DFT results

At the PET-OMat-S (machine-learned potential) level, Fe1 La2 Sn1 (R3m) (remark: not the ground state) shows a bulk modulus of 35 GPa. At the r²SCAN level, Ge1 O7 Sc2 Ti1 (Cm) shows a bulk modulus of 149 GPa. At the LDA level, Ag2 Hg1 Se1 Si1 Te3 (Cm) shows a bulk modulus of 49 GPa. According to HSE, In1 Mg1 Zn1 (F4̄3m) has a bulk modulus of 47 GPa. At the GGA-PBEsol level, Ir1 V5 (Cmmm) shows a bulk modulus of 238 GPa. According to PET-OMat-S (machine-learned potential), Cu1 Pt2 W1 (P4/mmm) has a bulk modulus of 213 GPa. At the PET-OMat-S+D3(BJ) (machine-learned potential) level, Zn3S2Te (P3m1) shows a bulk modulus of 62 GPa. According to GGA-PBEsol, Cu2 S2 Se2 Sn1 Zn1 (C2) has a bulk modulus of 73 GPa. At the GGA-PBEsol level, Hg3 S7 Se1 Zn5 (P3m1) shows a bulk modulus of 68 GPa. According to HSE, Mg1 P1 Zr3 (Pm3̄m) has a bulk modulus of 103 GPa. At the GGA-PBEsol level, Mo1 N5 Nb4 (P6̄m2) shows a bulk modulus of 346 GPa. According to GGA-PBEsol, ordered AlAs₀.₅Sb₀.₅ (P4̄m2) has a bulk modulus of 62 GPa. According to HSE, Ba1 Cd1 In1 Pd1 (R3m) has a bulk modulus of 40 GPa. At the GGA-PBEsol level, Al1 Pt1 V1 (F4̄3m) shows a bulk modulus of 171 GPa. According to rigid-ion Morse (force field), TiSiO4 (Pnc2) (remark: doubtful: it relaxed to a cell whose proportions differ from the given one's by over 8%) has a bulk modulus of 174 GPa. At the PET-OMAD-S (machine-learned potential) level, ordered SiSe₀.₅S₁.₅ (C2) shows a bulk modulus of 26 GPa. According to GGA-PBEsol, C3 Si2 Ti1 (P3m1) has a bulk modulus of 200 GPa. At the vdW-DF3-opt2 level, Cs1 H2 I4 Rb1 (I422) shows a bulk modulus of 11 GPa. According to MACE-MPA-0 (machine-learned potential), Co2 Lu2 Mn1 (Immm) has a bulk modulus of 98 GPa. According to GGA-PBEsol, Ag2 Br3 Cs1 (Immm) has a bulk modulus of 26 GPa. At the PET-OMat-S (machine-learned potential) level, Cu1 Hf1 Ni1 Rh1 (Pmmm) shows a bulk modulus of 179 GPa. According to GGA-PBEsol, B1 Cr2 Zn1 (P6₃/mmc) has a bulk modulus of 172 GPa. At the rVV10 level, Mo3 S4 Te4 Ti1 (P3m1) shows a bulk modulus of 45 GPa. At the GGA-PBEsol level, Ni1 Pt2 Y2 (Immm) shows a bulk modulus of 133 GPa. At the GGA-PBEsol level, Au4 Nb1 (I4/m) shows a bulk modulus of 190 GPa. According to PET-OMat-S (machine-learned potential), Hf3Zr2TiSn2 (Fmmm) has a bulk modulus of 102 GPa. According to GGA-PBEsol, Ag1 Au1 F8 Na2 (Fmmm) has a bulk modulus of 33 GPa. At the PBE0 level, KSeBiS (Cm) (remark: doubtful: the cell is unstable against strain in DFT) shows a bulk modulus of 12 GPa. According to LDA, CaSiF6 (Fm-3m) has a bulk modulus of 78 GPa. At the GGA-PBEsol level, Au1 Cu2 In1 (P4/mmm) shows a bulk modulus of 138 GPa. According to PET-OMAD-S (machine-learned potential), Al6 As1 B1 Sb6 (R3m) has a bulk modulus of 55 GPa. At the GGA-PBEsol level, Ag1 P2 Zr6 (P6̄2m) shows a bulk modulus of 134 GPa.